Calculated properties

We ran PET-OMAD-S (machine-learned potential) on ordered BaS0.25Se0.75 in P4/mmm and found that its G_VRH is 21.20 GPa, its E_Hill is 53.97 GPa, its single-crystal elastic constant C11 is 66.20 GPa, its single-crystal elastic constant C12 is 38.49 GPa, its single-crystal elastic constant C13 is 13.77 GPa and its single-crystal elastic constant C33 is 91.50 GPa.
We ran r2SCAN-L on 2H-CSi in P63mc ((11-20) biaxial strain, ε = +2.4%) and found that its strain energy Es is 19.64 meV atom⁻¹ and its average in-plane stress (tensile positive) is 12.51 GPa.